{"formula": "CdHg2Se3", "sg": "P3m1", "case": "neutral Hg vacancy (site 1 of 2), 24-atom cell, from the pure elements", "xc": "PBE", "formation energy [eV]": 2.09}
{"formula": "Zr6CO", "sg": "#149", "xc": "MACE-MPA-0 (machine-learned potential)", "incompressibility [GPa]": 125}
{"formula": "PtTe2", "case": "(10-10) film, about 10 Å thick, with S for the outermost Te", "xc": "PBEsol", "electron work function [eV]": 5.73}
{"formula": "β-Si3N4", "sg": "#176", "case": "neutral V_Si, supercell size: 28 atoms", "xc": "PBEsol", "remark": "doubtful: the moment doesn't fit the electron count, so bands are partly filled on this k-mesh", "total magnetization of the cell [μB]": 3.467, "maximum local spin moment [μB]": 0.618}